Calculated properties

Within r²SCAN, Ba2Pt3Zn (Pmm2, no. 25) is found to have a Ba-5d N(E_F) per eV per Ba atom of 0.29, a Pt-5d N(E_F) per eV per Pt atom of 0.38 and a Zn-3d N(E_F) per eV per Zn atom of 0.013. Within r²SCAN, Rb3TcF8 (P63mc) is found to have a 4p orbital population per Rb atom (occupied states) of 6.0, an occupied Rb 4p band centre relative to the VBM of -8.27 eV, a 4d orbital population per Tc atom (occupied states) of 4.2, an occupied Tc 4d band centre relative to the VBM of -4.38 eV, a 2p orbital population per F atom (occupied states) of 5.6 and an occupied F 2p band centre relative to the VBM of -3.20 eV.